Within BEEF-vdW on rescaled rev-vdW-DF2 geometries, Sn_Al in NiAl(110) (top surface layer, Al/Ni-terminated) (remark: the same calculation in rev-vdW-DF2 missed its lab check on pure metals) is found to have a substitution energy referenced to solid α-Sn and solid Al of 0.03 eV and an E_seg (vs. equivalent site 4.2 Å deep, negative when this site is preferred) of -1.65 eV.
Co substituting for Al at the (211) twin boundary in θ-CuAl2 (2.71 solute atoms per nm²) was studied in r²SCAN (remark: may include another fault beside the boundary; the functionals differ on the solute's moment), where its local magnetic moment on the Co solute equals 0.88 μB.
Within r2SCAN+rVV10, ZrO2:Sr (Pca2₁, 3.12% cation-site substitution, 1.56% of O sites vacant for charge balance) ((111) film at -2% biaxial strain, one quasi-random Zr31SrO63 cell, uniform polarization reversal with oxygen crossing the cation planes, through Pbcm) is found to have an average volume per cation in the transition-state structure of 32.89 Å³ and a computed energy gap (at the transition state) of 3.81 eV.
the gas-phase dissociative ionization e⁻ + GeMe(OMe) → GeMe + OCH3⁺ (rearranged) + 2 e⁻ was studied in r2SCAN-D4//ωB97X-D3(BJ) (remark: not checked against measurements), where its thermochemical reaction threshold ΔE(0 K) equals 11.15 eV.
Within optB88-vdW//rev-vdW-DF2, the reaction MoCl* + H* → Mo* + HCl* on Si-terminated tetragonal MoSi2(112) (remark: this method puts whole depositions too far uphill) is found to have a reaction energy with each species adsorbed separately of 2.42 eV.
Interstitial Pt diffusion in diamond cubic silicon (path: the lowest for long-range travel, charge 0) was studied in r²SCAN (remark: an unconfirmed saddle; this method missed its lab check), where its lowest eigenvalue of the saddle-point elastic dipole tensor relative to the orientation-averaged ground state (positive for lattice expansion) equals -5.4 eV, its intermediate principal value of the saddle-point elastic dipole tensor relative to the orientation-averaged ground state (positive = expansive) equals -2.8 eV and its largest principal value of the saddle-point elastic dipole tensor relative to the orientationally averaged ground-state dipole tensor (positive for lattice expansion) equals -2.0 eV.
The band of the Si-O stretch of OH bonded to Si (mixed with the bend of OH bonded to Si; one mode per cell) at the reacting site after the step O-HfCl3* + H2O → O-HfCl2(OH)* + HCl (earlier: HfCl4 binds at O-H and loses Cl as HCl) on (101) surface of α-cristobalite SiO2 with 4.9 Q³ silanols/nm² (1.6 nm² cell) was studied in rev-vdW-DF2 (remark: not checked against measurements; the product may have lower forms), where its out-of-plane IR intensity per cell equals 54 km/mol.
Within HISS, a Rh interstitial defect in β-silicon nitride (net spin 2 μB at charge +1 and 1 μB at charge 0) (remark: such values missed their lab check) is found to have a free-to-bound emission linewidth at 0 K (electron capture in charge state +1) of 0.56 eV and an emission linewidth at 0 K for hole capture by the 0 charge state of 0.59 eV.